Task: estimate the binary-encounter-Bethe (BEB) theory on G0W0 levels//ωB97X-D3(BJ) result for gaseous Sn(acac) (name: (acetylacetonato)tin) (remark: not checked against measurements).
Answer: ionization rate constant K_iz for Maxwellian electrons at T_e = 2 eV 2e-15 m³/s, ionization rate constant K_iz for Maxwellian electrons at T_e = 3 eV 9e-15 m³/s, ionization rate constant K_iz for Maxwellian electrons at T_e = 5 eV 3.9e-14 m³/s and ionization rate constant K_iz for Maxwellian electrons at T_e = 10 eV 1.6e-13 m³/s

Task: estimate the binary-encounter-Bethe (BEB) theory on G0W0 levels//ωB97X-D3(BJ) result for gaseous SF2Cl (name: chlorodifluorosulfur) (remark: not checked against measurements).
Answer: ionization rate constant K_iz for Maxwellian electrons at T_e = 2 eV 1.2e-16 m³/s, ionization rate constant K_iz for Maxwellian electrons at T_e = 3 eV 1.2e-15 m³/s, ionization rate constant K_iz for Maxwellian electrons at T_e = 5 eV 8.8e-15 m³/s and ionization rate constant K_iz for Maxwellian electrons at T_e = 10 eV 5.2e-14 m³/s

Q: What does binary-encounter-Bethe (BEB) theory on G0W0 levels//ωB97X-D3(BJ) give for gaseous Mo(EtCp)2 (name: bis(ethylcyclopentadienyl)molybdenum) (remark: not checked against measurements)?
A: The ionization rate constant K_iz for Maxwellian electrons at T_e = 2 eV is 3.8e-15 m³/s, the ionization rate constant K_iz for Maxwellian electrons at T_e = 3 eV is 1.9e-14 m³/s, the ionization rate constant K_iz for Maxwellian electrons at T_e = 5 eV is 8.6e-14 m³/s and the ionization rate constant K_iz for Maxwellian electrons at T_e = 10 eV is 3.6e-13 m³/s.

Task: estimate the binary-encounter-Bethe (BEB) theory on G0W0 levels//ωB97X-D3(BJ) result for gaseous Te(NMe2) (name: (dimethylamido)tellurium) (remark: not checked against measurements).
Answer: ionization rate constant K_iz for Maxwellian electrons at T_e = 2 eV 1.3e-15 m³/s, ionization rate constant K_iz for Maxwellian electrons at T_e = 3 eV 6.8e-15 m³/s, ionization rate constant K_iz for Maxwellian electrons at T_e = 5 eV 3.1e-14 m³/s and ionization rate constant K_iz for Maxwellian electrons at T_e = 10 eV 1.3e-13 m³/s

Task: estimate the binary-encounter-Bethe (BEB) theory on G0W0 levels//ωB97X-D3(BJ) result for gaseous RuOF2 (name: difluorooxoruthenium) (remark: not checked against measurements).
Answer: ionization rate constant K_iz for Maxwellian electrons at T_e = 2 eV 1e-16 m³/s, ionization rate constant K_iz for Maxwellian electrons at T_e = 3 eV 1e-15 m³/s, ionization rate constant K_iz for Maxwellian electrons at T_e = 5 eV 7.7e-15 m³/s and ionization rate constant K_iz for Maxwellian electrons at T_e = 10 eV 4.7e-14 m³/s

Q: What does binary-encounter-Bethe (BEB) theory on G0W0 levels//ωB97X-D3(BJ) give for gaseous Mg(NHMe)2 (name: bis(methylamido)magnesium) (remark: not checked against measurements)?
A: The ionization rate constant K_iz for Maxwellian electrons at T_e = 2 eV is 8.3e-16 m³/s, the ionization rate constant K_iz for Maxwellian electrons at T_e = 3 eV is 5e-15 m³/s, the ionization rate constant K_iz for Maxwellian electrons at T_e = 5 eV is 2.6e-14 m³/s and the ionization rate constant K_iz for Maxwellian electrons at T_e = 10 eV is 1.2e-13 m³/s.

Q: What does binary-encounter-Bethe (BEB) theory on G0W0 levels//ωB97X-D3(BJ) give for gaseous SnCl2I (name: dichloroiodotin) (remark: not checked against measurements)?
A: The ionization rate constant K_iz for Maxwellian electrons at T_e = 2 eV is 5.6e-16 m³/s, the ionization rate constant K_iz for Maxwellian electrons at T_e = 3 eV is 4.5e-15 m³/s, the ionization rate constant K_iz for Maxwellian electrons at T_e = 5 eV is 2.8e-14 m³/s and the ionization rate constant K_iz for Maxwellian electrons at T_e = 10 eV is 1.3e-13 m³/s.

Q: What does binary-encounter-Bethe (BEB) theory on G0W0 levels//ωB97X-D3(BJ) give for gaseous MgF(OH) (name: fluoro(hydroxo)magnesium) (remark: not checked against measurements)?
A: The ionization rate constant K_iz for Maxwellian electrons at T_e = 2 eV is 8.6e-17 m³/s, the ionization rate constant K_iz for Maxwellian electrons at T_e = 3 eV is 8.6e-16 m³/s, the ionization rate constant K_iz for Maxwellian electrons at T_e = 5 eV is 6.3e-15 m³/s and the ionization rate constant K_iz for Maxwellian electrons at T_e = 10 eV is 3.6e-14 m³/s.

Task: estimate the binary-encounter-Bethe (BEB) theory on G0W0 levels//ωB97X-D3(BJ) result for gaseous Ga(O2CH)2 (name: bis(formato)gallium) (remark: not checked against measurements).
Answer: ionization rate constant K_iz for Maxwellian electrons at T_e = 2 eV 2.3e-16 m³/s, ionization rate constant K_iz for Maxwellian electrons at T_e = 3 eV 1.9e-15 m³/s, ionization rate constant K_iz for Maxwellian electrons at T_e = 5 eV 1.3e-14 m³/s and ionization rate constant K_iz for Maxwellian electrons at T_e = 10 eV 7.4e-14 m³/s

Q: What does binary-encounter-Bethe (BEB) theory on G0W0 levels//ωB97X-D3(BJ) give for gaseous MoCpMe2 (name: (cyclopentadienyl)dimethylmolybdenum) (remark: not checked against measurements; a ground state's spin is unsure)?
A: The ionization rate constant K_iz for Maxwellian electrons at T_e = 2 eV is 1.5e-15 m³/s, the ionization rate constant K_iz for Maxwellian electrons at T_e = 3 eV is 8.8e-15 m³/s, the ionization rate constant K_iz for Maxwellian electrons at T_e = 5 eV is 4.6e-14 m³/s and the ionization rate constant K_iz for Maxwellian electrons at T_e = 10 eV is 2e-13 m³/s.

Task: estimate the binary-encounter-Bethe (BEB) theory on G0W0 levels//ωB97X-D3(BJ) result for gaseous CoCp(py) (name: (cyclopentadienyl)(pyridine)cobalt) (remark: not checked against measurements).
Answer: ionization rate constant K_iz for Maxwellian electrons at T_e = 2 eV 2.7e-15 m³/s, ionization rate constant K_iz for Maxwellian electrons at T_e = 3 eV 1.3e-14 m³/s, ionization rate constant K_iz for Maxwellian electrons at T_e = 5 eV 5.7e-14 m³/s and ionization rate constant K_iz for Maxwellian electrons at T_e = 10 eV 2.4e-13 m³/s

Task: estimate the binary-encounter-Bethe (BEB) theory on Hartree-Fock orbitals with an ωB97M-V threshold result for gaseous ZrPh(OMe)3 (name: trimethoxo(phenyl)zirconium) (remark: not checked against measurements).
Answer: ionization rate constant K_iz for Maxwellian electrons at T_e = 2 eV 9.6e-16 m³/s, ionization rate constant K_iz for Maxwellian electrons at T_e = 3 eV 6.6e-15 m³/s, ionization rate constant K_iz for Maxwellian electrons at T_e = 5 eV 3.9e-14 m³/s and ionization rate constant K_iz for Maxwellian electrons at T_e = 10 eV 2e-13 m³/s